When CdIn3AsSe4 in #1 is calculated with r²SCAN+rVV10, the bulk modulus is 34 GPa.
We ran r²SCAN+U on Tl2NiMnO6 in #146 (remark: the magnetic order is undecided) and found that its net spin moment is 0.10 Bohr magnetons per atom.